First-principles data

We ran PBE+U on CrMn$_{3}$O$_{16}$P$_{4}$ [Pm] and found that its magnetic moment per atom is 0.62 Bohr magnetons per atom.
When CoNi$_{2}$Pd [P2/m] is calculated with DFT (LDA), the magnetic moment per atom is 0.84 Bohr magnetons per atom.